DFT results

compound, space group, case, functional, result
Nd3Cu4Ge4 (0 1 1) surface, #71, -, GGA-PBEsol, specific surface energy 1.32 J/m2
Sn(SCN)F, #62, interstitial Ag atom (Ag_{i}), "r²SCAN+rVV10, against HSE06's band edges", "donor ionization energy 1.61 eV; acceptor ionization energy ΔE_A from the valence band edge 1.95 eV; deepest defect transition level, from the nearer of the VBM and CBM 1.61 eV"